the gas-phase reaction [Zr(vinyl)4]2 → 2 Zr(vinyl)4 by a collision-limit estimate on ωB97M(2)//PBE0-D3(BJ) (remark: not checked against measurements) → log10 of an upper bound on the high-pressure rate constant in s⁻¹ (200 °C) 12.1
wurtzite ZnO, (0001) film at -2% biaxial strain by PBEsol (remark: not checked against measurements) → electromechanical coupling kt² 4.3 %
the reaction CH3CNHCH3* → CH3CNHCH2* + H* on Rh(111) by harmonic transition-state theory on r2SCAN+rVV10//rev-vdW-DF2 (remark: the same calculation in rev-vdW-DF2 missed its lab check on barriers; the slab's lower magnetic state isn't used) → log10 of the forward rate constant in s⁻¹ (200 °C) 5.5, log10 of the forward rate constant in s⁻¹ (300 °C) 6.7, log10 of the forward rate constant in s⁻¹ (400 °C) 7.6, log10 of the backward rate constant in s⁻¹ (300 °C, per site at unit coverages) 5.5
hydroxylated α-cristobalite SiO2(101) (single silanols, 4.9 OH/nm²), N atom (in C4H13N2Sn; bonded to 2 C and Sn; accepting an H bond from O; one of 2 alike) of the adsorbed product of the step O-Sn(NMe2)3* → O-SnH(NMe2)2* + MeN=CH2 (earlier: Sn(NMe2)4 binds at O-H and loses NMe2 as HNMe2), coverage 0.61 per nm² by HSE06 ΔSCF on r2SCAN+rVV10 geometries (remark: not checked against measurements; the product may have lower forms) → core-level N 1s binding-energy shift (relative to N bonded to 2 C and Sn in gaseous Sn(NMe2)4) 1.14 eV